compound	space group	system	functional	remark	result
monoclinic AlFr2Sb2	C2/c, no. 15	neutral Al monovacancy, periodic cell with 30 atoms	DFT (PBEsol)	doubtful: it relaxed to a cell whose proportions differ from the given one's by over 8%	D(E) averaged from about 0.4 eV below to about 0.4 eV above EF 0.514 states/eV per atom
(100)-oriented orthorhombic Ba2HgSbBi surface	Cmc21, no. 36	film thickness 9.8 Å	r2SCAN meta-GGA	-	ionization potential (IP) 3.76 eV
tetragonal AlPt2Co	P4/mmm, no. 123	Cd substitutional on Al, 1/8 substitution	SevenNet-l3i5 (machine-learned potential)	-	substitution energy E_sub 2.04 eV
tetragonal Zn4CaGe3	P4/mmm, no. 123	Al substitutional on Ge (5-fold site), 1/12 substitution	r2SCAN meta-GGA	-	substitution energy E_sub 0.09 eV
tetragonal Cu2PSe4	I-42m, no. 121	S substitutional on Se, 1/20 substitution	PET-MAD-S 1.6 (machine-learned potential)	-	substitution energy E_sub -0.28 eV
tetragonal AuRb4KO2Te	P4/mmm, no. 123	-	DFT (PBEsol)	-	average volume per atom 32.3 Å^3/atom
Hf2Ti4In3	C2/m	(100) surface, 13.8 Å film	r2SCAN meta-GGA	-	average nearest-neighbour interatomic distance 2.882 angstrom; film thickness measured between the outermost atomic centers 12.34 angstrom; minimum nearest-neighbour distance 2.788 angstrom
Ga4AlN2As3	R3m	(11-20) surface, 5.5 Å film	HISS	-	ionization potential (IP) 5.73 eV